ordered Sc₀.₅In₀.₅N (C2/m), (001)-plane biaxial strain: -1%
functional: PET-MAD-S 1.6 (machine-learned potential)
strain energy: 3.215 meV atom⁻¹
average in-plane stress (tensile positive): -4.338 GPa